Computed values

When a surface Hf atom (bonded to 5 O, and to O of the adsorbate; 1.1 Å below the adsorbate-free surface's top heavy atom) beside intact adsorbed EtCOOH on bare monoclinic HfO2(-111) (coverage 0.76 per nm²) is calculated with PBEsol ΔSCF on r2SCAN+rVV10 geometries (remark: its lab check passed, but had no case like this; its calibration, in a metal, may not carry over; at best metastable, as a reacted form is lower; a bond of the surface opens; less sure for a transition metal in a compound), the core-level Hf 4f7/2 binding energy (from the vacuum level of the adsorbate-free surface, calibrated to one measured line) is 21.15 eV.
We ran PBE0-D3(BJ) on r2SCAN+rVV10 geometries on the reaction Si-O + H2 → Si-H + H-O of one molecule with one Si-O bond in a-SiO2 with a low mass density (a single typical 1.62 Å bond between the attacked Si (bound to 4 O) and the leaving O (bound to 2 Si, bond angle 129°)) (remark: barely checked against measurements; the glass is a bond-switching model; probably about 0.2 eV too low, to judge by coupled cluster on molecules) and found that its transition-state energy (relative to the free gas and the empty glass) is 2.48 eV and its activation barrier (from the molecule's lowest state beside the bond) is 2.60 eV.